Relaxed structures from a DFT study of a neutral S atom on Si's site in clean Si(001)-2×1, strained by −3.0% in its plane

They can include metastable forms and reference structures, such as a clean host or a free molecule. Learned potentials proposed many of the starting structures, and made any amorphous part.

A slab (H32SSi223), relaxed in r2SCAN+rVV10 with the first 64 atoms held:
256
Lattice="14.9135 0 0 0 14.9135 0 0 0 32.5" pbc="T T F"
H 1.111 1.864 6
H 2.618 1.864 6
H 4.839 1.864 6
H 6.346 1.864 6
H 8.568 1.864 6
H 10.074 1.864 6
H 12.296 1.864 6
H 13.803 1.864 6
H 1.111 5.593 6
H 2.618 5.593 6
H 4.839 5.593 6
H 6.346 5.593 6
H 8.568 5.593 6
H 10.074 5.593 6
H 12.296 5.593 6
H 13.803 5.593 6
H 1.111 9.321 6
H 2.618 9.321 6
H 4.839 9.321 6
H 6.346 9.321 6
H 8.568 9.321 6
H 10.074 9.321 6
H 12.296 9.321 6
H 13.803 9.321 6
H 1.111 13.049 6
H 2.618 13.049 6
H 4.839 13.049 6
H 6.346 13.049 6
H 8.568 13.049 6
H 10.074 13.049 6
H 12.296 13.049 6
H 13.803 13.049 6
Si 0 1.864 6.993
Si 3.728 1.864 6.993
Si 7.457 1.864 6.993
Si 11.185 1.864 6.993
Si 0 5.593 6.993
Si 3.728 5.593 6.993
Si 7.457 5.593 6.993
Si 11.185 5.593 6.993
Si 0 9.321 6.993
Si 3.728 9.321 6.993
Si 7.457 9.321 6.993
Si 11.185 9.321 6.993
Si 0 13.049 6.993
Si 3.728 13.049 6.993
Si 7.457 13.049 6.993
Si 11.185 13.049 6.993
Si 0 0 8.38
Si 3.728 0 8.38
Si 7.457 0 8.38
Si 11.185 0 8.38
Si 0 3.728 8.38
Si 3.728 3.728 8.38
Si 7.457 3.728 8.38
Si 11.185 3.728 8.38
Si 0 7.457 8.38
Si 3.728 7.457 8.38
Si 7.457 7.457 8.38
Si 11.185 7.457 8.38
Si 0 11.185 8.38
Si 3.728 11.185 8.38
Si 7.457 11.185 8.38
Si 11.185 11.185 8.38
Si 1.864 0 9.767
Si 5.592 0 9.771
Si 9.321 0 9.764
Si 13.05 0 9.771
Si 1.864 3.727 9.766
Si 5.592 3.727 9.772
Si 9.321 3.727 9.764
Si 13.05 3.727 9.772
Si 1.864 7.457 9.762
Si 5.592 7.457 9.769
Si 9.321 7.457 9.762
Si 13.049 7.457 9.77
Si 1.864 11.187 9.766
Si 5.593 11.186 9.772
Si 9.321 11.186 9.764
Si 13.05 11.186 9.772
Si 1.864 5.595 11.147
Si 9.321 5.593 11.146
Si 1.864 9.319 11.147
Si 9.321 9.32 11.146
Si 1.864 1.863 11.155
Si 5.591 1.862 11.165
Si 9.321 1.863 11.15
Si 13.051 1.863 11.164
Si 5.592 5.594 11.161
Si 13.05 5.594 11.161
Si 5.592 9.32 11.161
Si 13.05 9.32 11.161
Si 1.864 13.051 11.155
Si 5.591 13.051 11.164
Si 9.321 13.05 11.15
Si 13.051 13.051 11.164
Si 7.463 1.861 12.545
Si 11.178 1.861 12.545
Si 0.008 5.597 12.543
Si 3.721 5.596 12.542
Si 7.465 5.594 12.541
Si 11.177 5.595 12.541
Si 0.009 9.316 12.542
Si 3.72 9.318 12.542
Si 7.465 9.319 12.541
Si 11.177 9.319 12.541
Si 7.463 13.052 12.545
Si 11.178 13.053 12.545
Si 0.007 1.862 12.552
Si 3.721 1.863 12.552
Si 0.007 13.051 12.552
Si 3.721 13.051 12.552
Si 0.013 0 13.948
Si 3.719 0 13.947
Si 7.473 0 13.941
Si 11.174 0 13.94
Si 0.013 3.735 13.931
Si 3.713 3.736 13.933
Si 7.464 3.729 13.927
Si 11.17 3.73 13.926
Si 0.015 7.456 13.94
Si 3.718 7.457 13.937
Si 7.474 7.456 13.933
Si 11.175 7.457 13.932
Si 0.013 11.177 13.931
Si 3.713 11.178 13.933
Si 7.464 11.183 13.927
Si 11.17 11.185 13.926
Si 5.6 0 15.311
Si 13.046 0 15.313
Si 1.862 3.738 15.347
Si 5.59 3.739 15.295
Si 9.316 3.724 15.335
Si 13.046 3.739 15.289
Si 5.599 7.457 15.299
Si 9.326 7.457 15.348
Si 13.048 7.456 15.302
Si 1.862 11.176 15.347
Si 5.59 11.175 15.295
Si 9.317 11.19 15.335
Si 13.046 11.174 15.289
Si 1.867 0 15.363
Si 9.325 0 15.359
Si 1.868 7.457 15.354
Si 1.866 1.88 16.748
Si 5.594 1.88 16.676
Si 9.319 1.874 16.749
Si 13.05 1.884 16.672
Si 5.596 5.599 16.685
Si 9.321 5.582 16.735
Si 13.044 5.595 16.685
Si 5.596 9.315 16.685
Si 9.321 9.331 16.735
Si 13.044 9.318 16.684
Si 1.866 13.034 16.748
Si 5.594 13.034 16.676
Si 9.319 13.04 16.749
Si 13.05 13.029 16.673
Si 1.865 5.595 16.757
Si 1.865 9.318 16.757
Si 3.767 1.883 18.1
Si 7.419 1.89 18.102
Si 11.223 1.899 18.097
Si 14.876 1.884 18.097
Si 3.769 5.593 18.11
Si 7.434 5.588 18.104
Si 11.207 5.582 18.106
Si 14.873 5.595 18.106
Si 3.769 9.32 18.109
Si 7.434 9.327 18.104
Si 11.207 9.33 18.105
Si 14.872 9.319 18.105
Si 3.767 13.03 18.101
Si 7.419 13.025 18.102
Si 11.223 13.013 18.097
Si 14.877 13.029 18.097
Si 7.36 0.001 19.446
Si 11.258 -0.001 19.417
Si 3.762 0 19.457
Si 14.861 0 19.452
Si 3.814 3.738 19.511
Si 7.423 3.747 19.522
Si 11.245 3.746 19.534
Si 14.864 3.741 19.506
Si 3.802 7.457 19.498
Si 7.475 7.457 19.483
Si 11.139 7.456 19.475
Si 14.803 7.457 19.495
Si 3.815 11.174 19.511
Si 7.424 11.168 19.521
Si 11.246 11.166 19.534
Si 14.864 11.173 19.506
Si 9.32 -0.001 20.633
Si 1.852 0.001 20.75
S 9.309 7.457 20.668
Si 1.882 3.734 20.772
Si 9.332 3.735 20.827
Si 1.841 7.458 20.761
Si 1.882 11.179 20.772
Si 9.332 11.178 20.827
Si 5.552 0 20.946
Si 13.049 0 20.918
Si 5.626 3.746 21.018
Si 13.062 3.756 21.017
Si 5.638 7.457 20.998
Si 12.96 7.457 20.992
Si 5.627 11.167 21.018
Si 13.062 11.158 21.016
Si 9.29 1.784 22.035
Si 9.291 13.127 22.036
Si 1.868 1.859 22.127
Si 1.858 5.599 22.137
Si 1.858 9.315 22.14
Si 1.869 13.055 22.124
Si 5.587 1.844 22.387
Si 13.09 1.838 22.36
Si 5.587 13.07 22.386
Si 13.09 13.074 22.36
Si 5.622 5.616 22.453
Si 13.011 5.619 22.457
Si 5.622 9.297 22.454
Si 13.012 9.294 22.458
Si 9.304 5.104 22.691
Si 9.304 9.805 22.689
Si 7.571 1.704 23.608
Si 11.092 1.854 23.551
Si 11.094 13.058 23.554
Si 7.572 13.208 23.608
Si 0.101 1.734 23.692
Si 3.639 1.98 23.687
Si 3.631 5.493 23.688
Si 0.087 5.73 23.698
Si 0.086 9.178 23.702
Si 3.632 9.426 23.691
Si 3.639 12.939 23.685
Si 0.103 13.174 23.688
Si 7.469 5.865 23.902
Si 11.144 5.866 23.883
Si 7.468 9.048 23.902
Si 11.144 9.046 23.882
Si 2.734 0.002 24.439
Si 0.979 3.735 24.424
Si 0.98 11.173 24.424
Si 10.076 -0.001 24.451
Si 8.145 3.754 24.535
Si 2.729 7.459 24.467
Si 8.146 11.158 24.534
Si 10.415 3.795 24.608
Si 10.415 11.116 24.609
Si 7.882 -0.001 25.241
Si 3.18 3.734 25.207
Si 3.181 11.186 25.208
Si 0.535 14.909 25.24
Si 0.527 7.453 25.26
Si 8.056 7.457 25.5
Si 10.515 7.457 25.455

A slab (H32SSi223), relaxed in r2SCAN+rVV10 with the first 64 atoms held:
256
Lattice="14.9135 0 0 0 14.9135 0 0 0 32.5" pbc="T T F"
H 1.111 1.864 6
H 2.618 1.864 6
H 4.839 1.864 6
H 6.346 1.864 6
H 8.568 1.864 6
H 10.074 1.864 6
H 12.296 1.864 6
H 13.803 1.864 6
H 1.111 5.593 6
H 2.618 5.593 6
H 4.839 5.593 6
H 6.346 5.593 6
H 8.568 5.593 6
H 10.074 5.593 6
H 12.296 5.593 6
H 13.803 5.593 6
H 1.111 9.321 6
H 2.618 9.321 6
H 4.839 9.321 6
H 6.346 9.321 6
H 8.568 9.321 6
H 10.074 9.321 6
H 12.296 9.321 6
H 13.803 9.321 6
H 1.111 13.049 6
H 2.618 13.049 6
H 4.839 13.049 6
H 6.346 13.049 6
H 8.568 13.049 6
H 10.074 13.049 6
H 12.296 13.049 6
H 13.803 13.049 6
Si 0 1.864 6.993
Si 3.728 1.864 6.993
Si 7.457 1.864 6.993
Si 11.185 1.864 6.993
Si 0 5.593 6.993
Si 3.728 5.593 6.993
Si 7.457 5.593 6.993
Si 11.185 5.593 6.993
Si 0 9.321 6.993
Si 3.728 9.321 6.993
Si 7.457 9.321 6.993
Si 11.185 9.321 6.993
Si 0 13.049 6.993
Si 3.728 13.049 6.993
Si 7.457 13.049 6.993
Si 11.185 13.049 6.993
Si 0 0 8.38
Si 3.728 0 8.38
Si 7.457 0 8.38
Si 11.185 0 8.38
Si 0 3.728 8.38
Si 3.728 3.728 8.38
Si 7.457 3.728 8.38
Si 11.185 3.728 8.38
Si 0 7.457 8.38
Si 3.728 7.457 8.38
Si 7.457 7.457 8.38
Si 11.185 7.457 8.38
Si 0 11.185 8.38
Si 3.728 11.185 8.38
Si 7.457 11.185 8.38
Si 11.185 11.185 8.38
Si 5.592 -0.001 9.771
Si 9.321 -0.001 9.764
Si 13.05 -0.001 9.771
Si 1.864 3.728 9.766
Si 5.592 3.728 9.772
Si 9.321 3.728 9.764
Si 13.049 3.728 9.772
Si 1.864 7.459 9.763
Si 5.593 7.458 9.77
Si 9.321 7.458 9.763
Si 13.049 7.458 9.77
Si 1.864 11.186 9.765
Si 5.592 11.185 9.771
Si 9.321 11.186 9.764
Si 13.049 11.186 9.771
Si 1.864 14.911 9.768
Si 9.321 1.863 11.149
Si 1.864 5.597 11.148
Si 9.321 5.594 11.146
Si 9.321 9.322 11.148
Si 1.864 1.863 11.153
Si 5.591 1.863 11.163
Si 13.051 1.863 11.163
Si 5.592 5.594 11.16
Si 13.05 5.594 11.16
Si 1.865 9.322 11.151
Si 5.592 9.321 11.162
Si 13.05 9.321 11.162
Si 1.864 13.046 11.155
Si 5.592 13.049 11.163
Si 9.321 13.049 11.151
Si 13.05 13.049 11.164
Si 0.007 1.862 12.55
Si 7.464 1.86 12.543
Si 11.178 1.86 12.544
Si 0.008 5.598 12.542
Si 3.721 5.599 12.543
Si 7.465 5.594 12.54
Si 11.177 5.595 12.54
Si 0.007 9.322 12.546
Si 3.722 9.322 12.547
Si 7.465 9.322 12.543
Si 11.177 9.322 12.543
Si 7.464 13.049 12.545
Si 11.178 13.05 12.545
Si 3.721 1.862 12.55
Si 0.005 13.045 12.551
Si 3.723 13.046 12.55
Si 0.017 3.735 13.93
Si 3.715 3.736 13.928
Si 7.471 3.728 13.925
Si 11.177 3.729 13.925
Si 0.01 7.459 13.937
Si 3.712 7.461 13.939
Si 7.465 7.458 13.931
Si 11.169 7.458 13.931
Si 0.011 11.18 13.942
Si 3.724 11.181 13.942
Si 7.473 11.184 13.934
Si 11.178 11.185 13.934
Si 0.011 14.909 13.939
Si 3.714 14.909 13.941
Si 7.467 14.911 13.937
Si 11.169 14.911 13.938
Si 1.867 3.736 15.344
Si 5.595 3.737 15.287
Si 9.325 3.72 15.333
Si 13.053 3.736 15.29
Si 5.593 7.463 15.302
Si 9.315 7.457 15.344
Si 13.042 7.461 15.299
Si 1.868 11.186 15.35
Si 5.605 11.18 15.309
Si 9.326 11.192 15.345
Si 13.046 11.178 15.31
Si 5.592 14.909 15.305
Si 13.045 14.908 15.302
Si 1.86 7.46 15.353
Si 1.862 14.91 15.356
Si 9.317 14.909 15.353
Si 1.864 1.873 16.739
Si 5.584 1.876 16.663
Si 9.321 1.865 16.742
Si 13.057 1.872 16.663
Si 5.587 5.598 16.675
Si 9.317 5.584 16.729
Si 13.05 5.6 16.677
Si 5.602 9.317 16.699
Si 9.321 9.325 16.738
Si 13.04 9.311 16.699
Si 5.603 13.043 16.689
Si 13.047 13.043 16.686
Si 1.862 5.596 16.752
Si 1.862 9.325 16.751
Si 1.866 13.043 16.755
Si 9.324 13.044 16.758
Si 3.761 1.88 18.092
Si 7.41 1.878 18.079
Si 11.231 1.865 18.081
Si 14.881 1.873 18.092
Si 3.764 5.594 18.103
Si 7.426 5.562 18.091
Si 11.208 5.564 18.091
Si 14.873 5.591 18.106
Si 3.763 9.327 18.106
Si 7.447 9.334 18.125
Si 11.194 9.326 18.124
Si 14.877 9.327 18.109
Si 3.77 13.042 18.106
Si 7.43 13.032 18.12
Si 11.221 13.033 18.116
Si 14.877 13.039 18.108
Si 3.796 0.011 19.468
Si 7.414 0.019 19.457
Si 11.281 0.008 19.468
Si 14.883 0.005 19.471
Si 3.77 3.735 19.497
Si 7.379 3.719 19.505
Si 11.222 3.714 19.491
Si 14.832 3.727 19.495
Si 7.431 7.431 19.467
Si 11.228 7.429 19.479
Si 3.823 7.461 19.486
Si 14.849 7.46 19.487
Si 3.777 11.181 19.506
Si 7.397 11.18 19.547
Si 11.219 11.177 19.532
Si 14.827 11.181 19.512
Si 9.347 0.135 20.699
S 9.325 7.481 20.678
Si 1.885 0.002 20.757
Si 1.842 3.734 20.768
Si 9.303 3.806 20.773
Si 1.882 7.451 20.768
Si 1.846 11.185 20.773
Si 9.311 11.264 20.833
Si 5.609 0.023 20.944
Si 13.091 0.009 20.966
Si 13.018 3.734 20.988
Si 5.568 3.75 21.002
Si 5.64 7.46 21.005
Si 13.039 7.458 21.009
Si 5.574 11.17 21.02
Si 13.019 11.173 21.022
Si 1.86 1.863 22.126
Si 9.336 1.941 22.138
Si 1.858 5.592 22.148
Si 9.29 5.669 22.134
Si 1.867 9.317 22.133
Si 1.865 13.056 22.134
Si 9.36 13.215 22.058
Si 5.58 1.863 22.394
Si 13.042 1.862 22.402
Si 5.612 5.611 22.438
Si 13.024 5.592 22.418
Si 5.561 13.085 22.368
Si 13.055 13.072 22.399
Si 5.63 9.309 22.457
Si 13.009 9.307 22.457
Si 9.339 9.921 22.718
Si 7.557 13.089 23.562
Si 11.077 13.211 23.629
Si 3.627 1.753 23.686
Si 11.095 1.754 23.705
Si 0.089 1.976 23.685
Si 7.539 1.982 23.666
Si 0.075 5.474 23.699
Si 3.639 5.728 23.704
Si 7.577 5.775 23.695
Si 11.056 5.818 23.664
Si 3.636 9.188 23.692
Si 0.093 9.42 23.682
Si 0.092 12.931 23.693
Si 3.633 13.186 23.699
Si 11.15 9.033 23.886
Si 7.5 9.065 23.874
Si 10.214 3.78 24.338
Si 2.735 3.742 24.433
Si 2.751 11.185 24.425
Si 0.994 14.911 24.44
Si 8.518 0.063 24.46
Si 0.987 7.446 24.454
Si 8.223 11.138 24.629
Si 10.51 11.155 24.566
Si 8.018 3.85 24.974
Si 3.194 0.016 25.237
Si 0.534 3.722 25.22
Si 3.189 7.462 25.249
Si 0.549 11.173 25.208
Si 10.714 0.002 25.253
Si 8.097 7.371 25.325
Si 10.554 7.348 25.387

A slab (H32SSi223), relaxed in r2SCAN+rVV10 with the first 64 atoms held:
256
Lattice="14.9135 0 0 0 14.9135 0 0 0 32.5" pbc="T T F"
H 1.111 1.864 6
H 2.618 1.864 6
H 4.839 1.864 6
H 6.346 1.864 6
H 8.568 1.864 6
H 10.074 1.864 6
H 12.296 1.864 6
H 13.803 1.864 6
H 1.111 5.593 6
H 2.618 5.593 6
H 4.839 5.593 6
H 6.346 5.593 6
H 8.568 5.593 6
H 10.074 5.593 6
H 12.296 5.593 6
H 13.803 5.593 6
H 1.111 9.321 6
H 2.618 9.321 6
H 4.839 9.321 6
H 6.346 9.321 6
H 8.568 9.321 6
H 10.074 9.321 6
H 12.296 9.321 6
H 13.803 9.321 6
H 1.111 13.049 6
H 2.618 13.049 6
H 4.839 13.049 6
H 6.346 13.049 6
H 8.568 13.049 6
H 10.074 13.049 6
H 12.296 13.049 6
H 13.803 13.049 6
Si 0 1.864 6.993
Si 3.728 1.864 6.993
Si 7.457 1.864 6.993
Si 11.185 1.864 6.993
Si 0 5.593 6.993
Si 3.728 5.593 6.993
Si 7.457 5.593 6.993
Si 11.185 5.593 6.993
Si 0 9.321 6.993
Si 3.728 9.321 6.993
Si 7.457 9.321 6.993
Si 11.185 9.321 6.993
Si 0 13.049 6.993
Si 3.728 13.049 6.993
Si 7.457 13.049 6.993
Si 11.185 13.049 6.993
Si 0 0 8.38
Si 3.728 0 8.38
Si 7.457 0 8.38
Si 11.185 0 8.38
Si 0 3.728 8.38
Si 3.728 3.728 8.38
Si 7.457 3.728 8.38
Si 11.185 3.728 8.38
Si 0 7.457 8.38
Si 3.728 7.457 8.38
Si 7.457 7.457 8.38
Si 11.185 7.457 8.38
Si 0 11.185 8.38
Si 3.728 11.185 8.38
Si 7.457 11.185 8.38
Si 11.185 11.185 8.38
Si 1.865 0.004 9.767
Si 1.865 3.73 9.766
Si 5.593 3.728 9.77
Si 9.321 3.727 9.763
Si 13.049 3.728 9.772
Si 1.865 7.458 9.766
Si 5.592 7.459 9.77
Si 9.321 7.459 9.763
Si 13.049 7.457 9.771
Si 1.865 11.183 9.767
Si 5.592 11.187 9.771
Si 9.321 11.187 9.763
Si 13.049 11.184 9.772
Si 5.591 14.912 9.77
Si 9.321 14.911 9.763
Si 13.05 14.91 9.77
Si 9.324 1.862 11.145
Si 9.322 5.593 11.145
Si 9.321 9.322 11.147
Si 1.86 13.051 11.15
Si 1.868 1.87 11.156
Si 5.59 1.863 11.159
Si 13.056 1.861 11.158
Si 1.864 5.595 11.153
Si 5.59 5.594 11.16
Si 13.05 5.594 11.163
Si 1.866 9.318 11.157
Si 5.588 9.323 11.161
Si 13.048 9.32 11.165
Si 5.588 13.05 11.164
Si 9.319 13.049 11.151
Si 13.046 13.048 11.165
Si 0.009 1.867 12.548
Si 7.464 1.854 12.533
Si 11.183 1.855 12.535
Si 0.007 5.597 12.548
Si 3.723 5.597 12.548
Si 7.464 5.595 12.537
Si 11.175 5.593 12.544
Si 0.006 9.324 12.547
Si 7.461 9.331 12.538
Si 11.173 9.321 12.547
Si 7.461 13.05 12.544
Si 11.173 13.046 12.547
Si 0.005 13.052 12.547
Si 3.716 13.051 12.546
Si 3.728 1.872 12.554
Si 3.726 9.319 12.557
Si 0.012 0.003 13.937
Si 3.71 0.003 13.935
Si 7.469 0 13.935
Si 0.013 3.733 13.936
Si 3.718 3.744 13.948
Si 7.469 3.722 13.911
Si 11.185 3.722 13.919
Si 0.014 7.461 13.938
Si 7.471 7.463 13.92
Si 11.175 7.453 13.939
Si 0.004 11.188 13.936
Si 3.703 11.188 13.939
Si 7.459 11.187 13.936
Si 11.161 11.183 13.94
Si 11.173 14.911 13.933
Si 3.72 7.449 13.953
Si 13.047 0.003 15.3
Si 5.617 3.721 15.305
Si 9.318 3.686 15.315
Si 13.047 3.731 15.3
Si 5.619 7.478 15.312
Si 9.309 7.475 15.344
Si 13.049 7.466 15.304
Si 5.581 11.194 15.298
Si 13.039 11.19 15.3
Si 5.589 14.911 15.295
Si 9.321 14.903 15.347
Si 1.862 0.006 15.353
Si 1.863 3.735 15.357
Si 1.865 7.469 15.358
Si 1.851 11.192 15.354
Si 9.305 11.183 15.353
Si 5.572 1.86 16.677
Si 9.325 1.853 16.746
Si 13.044 1.868 16.678
Si 1.872 5.603 16.749
Si 5.564 5.594 16.668
Si 9.388 5.561 16.652
Si 13.031 5.599 16.673
Si 5.573 9.338 16.69
Si 13.04 9.329 16.684
Si 5.58 13.055 16.683
Si 13.042 13.053 16.679
Si 1.853 1.871 16.754
Si 1.849 9.332 16.759
Si 9.311 9.323 16.763
Si 9.311 13.045 16.755
Si 1.853 13.056 16.753
Si 3.751 1.876 18.108
Si 7.411 1.886 18.076
Si 11.218 1.87 18.104
Si 14.866 1.867 18.109
Si 3.768 5.609 18.141
S 7.415 5.606 18.087
Si 11.201 5.593 18.121
Si 14.87 5.605 18.109
Si 3.746 9.342 18.116
Si 7.403 9.315 18.106
Si 11.213 9.334 18.111
Si 14.862 9.327 18.114
Si 11.214 13.05 18.102
Si 3.751 13.058 18.107
Si 7.407 13.061 18.104
Si 14.868 13.057 18.106
Si 3.752 0.012 19.49
Si 7.366 0.026 19.502
Si 11.214 0.003 19.485
Si 14.826 0.005 19.5
Si 3.779 3.735 19.507
Si 7.406 3.717 19.516
Si 11.257 3.729 19.503
Si 14.862 3.737 19.488
Si 3.737 7.483 19.508
Si 11.203 7.467 19.492
Si 14.817 7.465 19.506
Si 3.787 11.203 19.511
Si 7.405 11.191 19.506
Si 11.25 11.196 19.507
Si 14.863 11.195 19.496
Si 7.334 7.527 19.596
Si 1.834 0.017 20.776
Si 9.293 0.013 20.764
Si 1.857 3.745 20.785
Si 9.335 3.784 20.77
Si 9.296 7.448 20.79
Si 1.818 7.478 20.793
Si 1.864 11.199 20.786
Si 9.327 11.204 20.781
Si 5.546 0.023 20.989
Si 13.007 0.007 20.988
Si 13.071 3.739 20.997
Si 5.591 3.78 20.992
Si 5.503 7.475 21.036
Si 12.999 7.461 20.997
Si 5.603 11.204 21
Si 13.067 11.195 20.997
Si 1.839 1.879 22.148
Si 9.274 1.887 22.108
Si 1.841 5.61 22.149
Si 9.286 9.336 22.138
Si 1.846 13.069 22.143
Si 9.301 13.073 22.149
Si 9.297 5.609 22.185
Si 1.84 9.343 22.165
Si 5.579 1.892 22.405
Si 13.029 1.869 22.411
Si 13.027 5.601 22.425
Si 13.032 9.328 22.417
Si 5.561 9.353 22.44
Si 5.573 13.074 22.42
Si 13.033 13.062 22.418
Si 5.563 5.614 22.453
Si 0.068 1.753 23.706
Si 7.534 1.784 23.684
Si 3.614 2.016 23.693
Si 11.05 1.996 23.657
Si 3.596 5.494 23.717
Si 11.079 5.475 23.726
Si 0.074 5.72 23.704
Si 7.524 5.737 23.729
Si 0.068 9.214 23.716
Si 7.53 9.231 23.701
Si 11.065 9.437 23.684
Si 3.605 9.473 23.727
Si 11.075 12.943 23.703
Si 3.612 12.952 23.701
Si 0.082 13.181 23.693
Si 7.531 13.199 23.701
Si 2.727 0.027 24.439
Si 10.17 0.013 24.433
Si 0.961 3.734 24.457
Si 8.423 3.754 24.468
Si 2.716 7.484 24.469
Si 10.178 7.461 24.457
Si 0.951 11.198 24.475
Si 8.415 11.215 24.455
Si 0.529 0.009 25.235
Si 7.974 0.038 25.221
Si 3.161 3.745 25.247
Si 10.63 3.713 25.237
Si 0.515 7.463 25.241
Si 7.979 7.492 25.242
Si 10.618 11.186 25.211
Si 3.156 11.222 25.253
